DFT results

Calculations on MgGa2SeS2Te (space group P1) with PET-OMat-S (machine-learned potential) yield a heat of formation of -0.75 eV/atom.
With optB88-vdW, we obtain for MgCdMo2N4 (space group P-3m1) (remark: doubtful: it includes the strain energy of another functional's geometry) a heat of formation of -0.85 eV/atom.
Calculations on tetragonal Cs₅CuO₂Te (space group P4/mmm) (at a pressure of 1 GPa) with DFT (PBEsol) (remark: doubtful) yield a static dielectric constant κ of 10.8.
Calculations on tetragonal Ti₃Si₃Mo₂Ru₄ (space group I4/mmm) with hybrid DFT (HSE06) yield a calculated energy gap of 0.00 eV.
With DFT-LDA, we obtain for orthorhombic Si₂Ge₃C (space group Imm2) (remark: without LO-TO splitting) a highest optical phonon frequency at Γ of 657 cm-1.
Calculations on monoclinic YInSi₂O₇ (space group C2) with DFT-LDA yield a harmonic mean of the directional hole effective masses of 2.260 m_0 and an energy of mixing ΔE_mix (reference states: In₂Si₂O₇ and Y₂Si₂O₇, both in space group C2/m) of 5.322 meV per atom.
With DFT (r2SCAN), we obtain for tetragonal In₄CN₂O (space group I-42m) a D_calc of 6.683 g/cm3, a mean nearest-neighbor separation of 2.169 Å, a cell parameter a of 5.002 Å, a cell length c of 10.24 Å and an average distance from the In site to its 4 nearest neighbors of 2.183 Å.
With DFT (r2SCAN), we obtain for cubic Rb₂CdZnF₆ (space group Fm-3m) an effective mass of electrons of 0.45 m_0.